First-principles data

gaseous AsCl2(NiPr2), name: dichloro(diisopropylamino)arsine | r²SCAN-D4//ωB97X-D3(BJ) (remark: not checked against measurements; the ion is at best metastable) | adiabatic ionization energy (AIE) 7.73 eV